Within r²SCAN molecular dynamics, the recoil ejection of Si from the surface of a-SiO2 with 1.4 free OH/nm² (Si atom 1.27 Å below the topmost atom, with 4 Si-O bonds to the surface, 23.43 eV recoil along the outward surface normal, 1.45 nm² cell, 0 K, single trajectory) (remark: a learned potential made the glass) is found to have a max. Si restoring force of 8.36 eV/Å, an outward z-displacement of Si at max. force of 0.63 angstrom, an emission angle with respect to the normal at the moment the silicon escapes the surface of 35 deg, an in-plane kinetic energy of Si on leaving the surface of 0.52 eV, a lattice kinetic energy as the departing Si atom clears the slab of 2.48 eV and a maximum slab-atom displacement d_max as the Si clears the surface of 2.10 angstrom.